Simulation summary

Q: What does r2SCAN+rVV10 give for Tl2TiO3 (Pnma)?
A: The modulus of rigidity (G) is 16 GPa and the modulus of elasticity is 42 GPa.

Q: What does r2SCAN+U give for FeAlBO$_{4}$ (No. 62)?
A: The theoretical minimum direct band gap is 3.48 eV.

Task: estimate the r2SCAN+rVV10 result for CaZn (No. 62).
Answer: total magnetic moment per atom 0.0 μB/atom

Q: What does HSE06 give for KAs$_{2}$BrCl$_{6}$ (No. 46)?
A: The theoretical bandgap is 4.1 eV.

Task: estimate the a test of r2SCAN+U's magnetic order (no splitting calculated) result for cobalt antimonate (CoSb$_{2}$O$_{6}$) (No. 136).
Answer: average altermagnetic spin splitting (HSE06) 0.000 eV

Q: What does HSE06 give for CaHg$_{2}$F$_{6}$ (No. 189)?
A: The theoretical minimum direct band gap is 3.72 eV.

Q: What does r2SCAN give for CuInSiS4 (I-4)?
A: The enthalpy of formation is -0.7 eV per atom.

Q: What does HSE06 give for ordered Sr$_{0.5}$Ca$_{0.5}$Cu$_{2}$S$_{2}$ (No. 10)?
A: The theoretical bandgap is 2.3 eV.

Q: What does r2SCAN give for NaZn2InSe4 (I-42m)?
A: The volume is 26 A^3/atom.

Q: What does G0W0 with the Bethe-Salpeter equation (from r2SCAN) give for KLi$_{2}$BO$_{3}$ (No. 62)?
A: The theoretical G0W0+BSE optical gap is 6.56 eV, the lowest direct exciton energy (G0W0+BSE) is 6.56 eV and the theoretical exciton binding energy E$_{b}$ accounted for in the optical band gap is 1.12 eV.

Q: What does r2SCAN+rVV10 give for double perovskite Cs$_{2}$BiInCl$_{6}$?
A: The enthalpy of formation is -1.7 eV per atom.

Task: estimate the r2SCAN result for Sn2GeO6 (P42/mnm).
Answer: volume 11 A^3/atom

Task: estimate the r2SCAN+U result for HgCoF$_{5}$ (No. 15).
Answer: crystallographic density D$_{x}$ 5.95 g/cm³ and energy relative to competing phases 14 meV/atom

Task: estimate the r2SCAN+rVV10 result for Pb$_{4}$SnTe$_{5}$ (No. 139).
Answer: total magnetic moment per atom 0.0 μB/atom

Q: What does HSE06 give for KSn$_{2}$IrS$_{6}$ (No. 162)?
A: The theoretical minimum direct band gap is 2.85 eV.

Q: What does r2SCAN give for TlNbSe2 (P-6m2)?
A: The volume is 23 A^3/atom.